First-principles data

crystal  case  functional  d(Sn–F) of the new bond in the product [angstrom]  d(O–H) of the new bond in the product [angstrom]
α-cristobalite SiO2(101) slab terminated by 4.9 single Si–OH groups per nm² of surface  etch step (*O)2SnF2 + HF(g) + H2O(g) → (*O)SnF3···*OH + H2O(g) (HF adding across the Sn-O back bond, with H2O as the proton's relay; once the site has reacted with 1 HF; Sn in place of the reacting Si atom; the site also has a dative bond to *OH), supercell cross-section 1.63 nm²  r2SCAN+rVV10  1.93  0.97